The reaction Mo(cht)(CO)3 → Mo(cht)(CO)2* + CO (Mo(cht)(CO)3 = tricarbonyl(cycloheptatriene)molybdenum) at a full inhibitor layer of butanal (bound by butanal → C4H8O*; 0.9 per nm²) on amorphous Si3N4, surface groups: 4.3 NH2/nm² + 4.3 NH/nm² (1.16 nm² cell, gas at 10 Pa) was studied in transition-state theory on ωB97M-V//r2SCAN+rVV10 (remark: not checked against measurements; an unconfirmed saddle; its edge-sharing tetrahedra may be unusually reactive; one patch of a glass that a learned potential made; the slab has a lower form; with estimated vibrations), where its lg(r_net / s⁻¹) per site, competing pathways excluded, T = 150 °C equals -7.7, its lg(r_net / s⁻¹) per site, competing pathways excluded, T = 250 °C equals -6.5 and its lg(r_net / s⁻¹) per site, competing pathways excluded, T = 350 °C equals -5.7.

Within a collision-limit estimate on r2SCAN-D4//PBE0-D3(BJ), the gas-phase reaction WF6(NHMe2) → WF6 + HNMe2 (remark: not checked against measurements) is found to have a log10 of the upper limit to the high-pressure-limit rate constant (s⁻¹) at 200 °C of 11.7 and a log10 of the upper limit to the high-pressure-limit rate constant (s⁻¹) at 300 °C of 13.0.